Formula; Space group; Functional; Particle elongation (Gibbs–Wulff construction); Flatness of the crystal's equilibrium form; Wulff area fraction of the main facet family [%]; Weighted surface energy of the Wulff shape [J/m²]; Formation energy of a 5-nanometer particle [eV atom⁻¹]; Equilibrium morphology sphericity
Pd13Si2; P-1; r²SCAN; 1.03; 1.01; 15; 1.51; -0.123; 0.95